DFT results

Crystal	Space group	Case	experiment	Functional	Remark	Result
Mg4 Se7 Te1 Zn4	Pm	-	-	HSE06@PBE	-	theoretical band gap 1.88 eV
Al2 As3 Ga4 P3	Cm	-	-	DFT (PBE)	-	theoretical widest gap in the density of states around E_F 1.127 eV; theoretical HOMO-LUMO energy gap ΔE_HL 1.127 eV
N3 Ti2 Zr1	I4/mmm	(110) face, 8.7 Å film	-	DFT (PBEsol)	-	average DOS within approximately ±0.2 eV of the Fermi level 0.498 states/eV per atom
α-GeSe	Pnma	-	formation enthalpy = -50.3 kJ/mol, or -0.26066 eV/atom (298.15 K)	DFT (r2SCAN)	doubtful: it includes the strain energy of another functional's geometry	enthalpy of formation -0.19 eV atom⁻¹
C2 Nb1 Ta1	P4/mmm	point defect V(Nb)^0, 32-atom cell, from the pure elements	-	DFT (PBEsol)	-	ΔE_f 4.88 eV
WMoTe4	Pm	sheet, 2 layers	-	vdW-DF	-	energy of cleavage 0.28 J/m²
Cd3CoSe3S	Amm2	-	-	optB88-vdW	doubtful: it includes the strain energy of another functional's geometry	enthalpy of formation -0.40 eV atom⁻¹
Mg2SnO4	Pbam	(010) surface, 14.7 Å film	-	LAK	doubtful: it includes the strain energy of another functional's geometry	surface energy σ 1.18 J/m²
epsilon-copper(I) antimonide	Pmmn	(100) face, 4.3 Å film	-	PW91	-	average DOS within approximately ±0.2 eV of the Fermi level 0.170 states/eV per atom
Ga1 In1 P1 Sb1	R3m	(11-20) face, 6.4 Å film	-	DFT (PBEsol)	-	electron affinity (EA) 4.67 eV
BaIr2P2	I4/mmm	Se substituting for P, 1 in 10	-	DFT (PBEsol)	-	a-axis length 3.955 Å; lattice constant c 12.61 Å; average nearest-neighbor distance at the 4-coordinate dopant site 2.748 Å; ΔV_atom/V_atom 1.156 %
Hg1 Mg1 S2	R3m	point defect Cl(S) (next to 1 Hg and 3 Mg), 1 in 14	-	PET-OMat-S (machine-learned potential)	-	energy of substitution -0.52 eV
ZnSiO3	C2/m	(100) surface, 11.8 Å film	-	DFT (PBE)	-	IP 6.35 eV
Bi2 O6 Sr1	P-31m	(11-20) face, 5.6 Å film	-	DFT (r2SCAN)	-	surface energy σ 0.99 J/m²
Ag (metallic silver)	-	(0001) thin film, about 7 Å thick, with Cu for the outermost Ag	-	PBE+D4	-	work function 4.51 eV
Hf1 Nb1 S4	P-3m1	point defect V(S)^0 (next to 3 Hf), 24-atom cell, from the pure elements	-	PET-OMAD-S (machine-learned potential)	doubtful: it includes the strain energy of another functional's geometry	ΔE_f 3.47 eV
MgInPO5	P21/c	-	-	MACE-MPA-0 (machine-learned potential)	-	elastic-constant Debye temperature T_D 334.9 K
Ag1 Al1 Co1 Pt1	F-43m	-	-	DFT (PBEsol)	doubtful	average DOS within approximately ±0.2 eV of the Fermi level 0.882 states/eV per atom; largest local magnetic moment (spin contribution) 0.859 μ_B
Ag1 Au1	R-3m	(10-10) face, 5.1 Å film	-	DFT (PBEsol)	doubtful: it includes the strain energy of another functional's geometry	surface energy σ 1.37 J/m²
Al1 Ga2 In1 Sb4	R3m	point defect Al(Ga)^0 (site 1 of 2), 32-atom cell, from the pure elements	-	DFT (r2SCAN)	-	ΔE_f -0.05 eV
ilmenite-type cadmium metastannate	-	(11-20) face, 8.2 Å film	-	PET-OMAD-S (machine-learned potential)	-	surface energy σ 1.13 J/m²
Al1 Ge1 Na3 Se1	Ima2	(010) face, 13.8 Å film	-	HSE06@PBE	-	IP 2.87 eV
C3 Nb2 Zr1	Immm	-	-	DFT (PBE)	-	theoretical band gap 0.00 eV
4H-gallium monoselenide	-	two-dimensional crystal, 2 layers	-	SevenNet-l3i5+D3(BJ) (machine-learned potential)	-	energy of cleavage 0.31 J/m²
Hf2 N4 Ti1 Zr1	P2/m	point defect Sn(Ti), 1 in 4	-	DFT (PBE)	-	average DOS within approximately ±0.4 eV of the Fermi level 0.375 states/eV per atom
Mo1 Si8 W3	Pmmm	point defect Ge(Si) (next to 1 Mo, 5 Si and 4 W), 1 in 16	-	DFT-LDA	doubtful: it includes the strain energy of another functional's geometry	energy of substitution 0.72 eV
W3Mo	Immm	(010) surface, 8.9 Å film	-	DFT (r2SCAN)	-	work function 4.83 eV
SeS2 (selenium disulphide)	C2	-	-	PBE+D3(BJ)	-	lattice constant c 4.660 Å; crystal density 3.342 g/cc; ⟨d_NN⟩ 2.134 Å; average distance between Se and its 2 nearest neighbours 2.269 Å; average distance between S and its 2 nearest neighbours 2.168 Å
Sb1 Se2 Te2 Ti1	Pm	two-dimensional crystal, 1 layer	-	PBE+D3(BJ)	-	average DOS within approximately ±0.2 eV of the Fermi level 0.350 states/eV per atom
anatase-type ZrO2	I41/amd	Ti substituting for Zr, 1 in 10	-	DFT (PBEsol)	-	energy of substitution 1.30 eV
B19 MoIr	-	(001) face, 4.8 Å film	-	DFT (r2SCAN)	-	average DOS within approximately ±0.2 eV of the Fermi level 1.055 states/eV per atom
Ge1 Te4 Zr1	Cmc21	(110) face, 11.5 Å film	-	HSE06@PBE	-	electron affinity (EA) 4.07 eV